{"formula": "tetragonal MgMn2Ga", "sg": "I4/mmm", "xc": "r2SCAN meta-GGA", "maximum atomic magnetic moment μ_max [μ_B]": 3.84, "volume magnetization μ0M [T]": 0.00, "Fermi-level spin polarization magnitude [%]": 0.00, "energy gain of the FM state over the most stable alternative spin configuration [meV per magnetic atom]": -12.8}